* product complex of the gas-phase protolysis ScCp3 + CH3OH → Sc(CH3O)Cp2 + CpH, singlet: ωB97X-D3(BJ) Sc–C separation for the bond that undergoes scission in the reaction 2.94 angstrom, Mayer bond order (MBO) of the Sc–C bond cleaved during the reaction 0.25, H–O separation for the bond that undergoes scission in the reaction 2.64 angstrom, Mayer bond order (MBO) of the H–O bond cleaved during the reaction 0.00, r_Sc–O (bond formed during the reaction) 1.91 angstrom, Mayer bond order for the scandium–oxygen bond established in the course of the reaction 0.89